Calculated properties

crystal; symmetry; system; theory; remark; result
monoclinic HfO2(001) after amination, with bridge-bonded NH2 at 3.8 nm⁻² and bridge-bonded OH at 3.8 nm⁻²; -; reacted Sn(NMe2)4 (turned into C8H25N4Sn (with H from the slab, on Hf and N)), coverage 0.95 per nm²; r²SCAN on r²SCAN+rVV10 geometries; "the surface is metastable, as it has a lower form; other products may be lower"; ΔVL on adsorption with respect to the adsorbate-free substrate -0.05 eV
amorphous Na2Si2O5; -; one N2 molecule, at one cell's lowest site, centred 2.31 Å from the nearest atom of the undisturbed glass, closest contact N to Na 2.61 Å, at rest; r²SCAN+rVV10; "a learned potential made the glass; bonds of the glass change"; "q_Bader(molecule) -0.05 e; internuclear distance of the molecule's bond 1.113 Å; max. glass-atom displacement 0.56 Å; host strain energy 0.10 eV"
near-interface Ga_Hf in an a-HfO2/a-In3GaZn2O8 stack; -; 1.9 Å into the amorphous HfO2 from interface 1, at a site bonded to 8 O; r2SCAN meta-GGA; "one site in one model; a metastable level in HSE06; the same calculation in HSE06 missed its lab check"; defect level (0/-1) above EV of a-In3GaZn2O8 0.12 eV
Ge–Ge bond cleavage by water in the Ge cluster model Ge(GeH3)(OH)2-GeH3 in the aqueous phase; -; 6 further explicit waters, in pure water, direct path with no adduct; ωB97M-V/SMD//B3LYP-D4; this method missed its lab check; "relative electronic energy of the pre-reactive complex (separated reactants set to zero) -48.9 kJ mol⁻¹; electronic energy of the first transition state relative to the separated reactants (Ge-O forms, Ge-Ge breaks and H transfer) 74.3 kJ/mol; ΔE_elec(separated reactants → IM, bond cleaved, new group on the centre) 68.8 kJ mol⁻¹; electronic energy of TS2 (H transfer) relative to the separated reactants 76.8 kJ mol⁻¹; relative electronic energy of the product complex (separated reactants set to zero) -48.8 kJ mol⁻¹"
elementary step Ir(CH2CHCH2)(CO)3* → Ir(CH2CHCH2)(CO)2* + CO* over Ir(211) in the presence of 7.7 preadsorbed NH species per nm²; -; 1.82 nm² cell; RPBE//rev-vdW-DF2; -; apparent activation energy relative to the gas-phase reactant -0.17 eV
gaseous MoF; -; name: molybdenum monofluoride; binary-encounter-Bethe (BEB) theory on G0W0 levels//ωB97X-D3(BJ); not checked against measurements; "total ionisation cross section σ_ion for 10 eV electrons 0.525 Å²; total ionisation cross section σ_ion for 12 eV electrons 1.27 Å²; total ionisation cross section σ_ion for 15 eV electrons 2.34 Å²; total ionisation cross section σ_ion for 20 eV electrons 3.96 Å²; total ionisation cross section σ_ion for 30 eV electrons 5.83 Å²; total ionisation cross section σ_ion for 50 eV electrons 7.20 Å²"
amorphous phase of In-Ga-Zn-O with 1:1:2 cation stoichiometry; -; "O atom (bonded to 2 Ga and 1 Zn; 3.07 Å from the defect) at interstitial H (charge -1; as H on metal; nearest metals Zn at 1.6 Å, Ga at 1.7 Å, Ga at 3.5 Å, In at 3.5 Å and In at 3.6 Å)"; r2SCAN meta-GGA; "not checked against measurements; a learned potential made the glass; usually not the lowest form at this charge; without the cell's charged background, about 0.2 eV higher per unit of positive charge; with the core hole its sign may differ"; "O 1s binding energy shift in the initial-state approximation, relative to the O mean in the pristine film -0.21 eV; initial-state contribution to the O 1s binding energy shift, referenced to the same atom with no defect present -0.10 eV"
O–O bond cleavage (O2* → 2 O*) on Rh(211) at a Cp precoverage of 1.7 per nm²; -; 1.78 nm² cell; rev-vdW-DF2; "this method missed its lab check on clean surfaces' barriers; the search may have missed a lower arrangement of the layer; any barrier to entering the layer is left out"; apparent activation energy relative to the gas-phase reactant -2.19 eV
zirconium nitride (ZrN); Fm-3m, cubic; oxygen trapped by the zirconium vacancy, O next to 3 Zr and 4 N, including the vacancy's formation, O taken from H2O with release of H2, removed Zr referred to the pure element; PBEsol on rescaled r²SCAN geometries; "not checked against measurements; a site further from the vacancy may bind it more"; "solution energy without ZPE correction 5.44 eV; solution energy including r2SCAN zero-point energy 5.24 eV"
gaseous LaCl2(NHtBu); -; name: (tert-butylamido)dichlorolanthanum; ωB97M-V//ωB97X-D3(BJ); -; "ΔE for cation relaxation from the neutral equilibrium structure to a rearranged structure -0.78 eV; energy change of the anion on relaxation from the neutral geometry -0.09 eV"
aluminum antimonide (AlSb); -; La_Al, neutral, La relaxed off the site, like an interstitial beside a vacancy, 1e20 defects/cm³; PBEsol (partly with r²SCAN force constants) + T-matrix and Boltzmann transport; the same calculation in r2SCAN missed its lab check; "drop in κ_lat at room temperature 70 %; 1/κ_defective − 1/κ_pristine at room temperature 58 m K/kW"
a-Ga-Zn-O (cation ratio Ga:Zn = 1:1); -; "O atom (bonded to 2 Ga and 1 Zn; 3.56 Å from the defect) at interstitial H (charge -1; as a hydroxyl; nearest metals Zn at 2.4 Å, Zn at 2.4 Å, Zn at 2.5 Å, Zn at 2.6 Å and Ga at 2.7 Å)"; r2SCAN meta-GGA; "not checked against measurements; a learned potential made the glass; metals trap two of the electrons; includes a lasting rearrangement of the glass; without the cell's charged background, about 0.2 eV higher per unit of positive charge; with the core hole its sign may differ"; "O 1s binding energy shift in the initial-state approximation, relative to the O mean in the pristine film 0.20 eV; initial-state contribution to the O 1s binding energy shift, referenced to the same atom with no defect present 0.00 eV"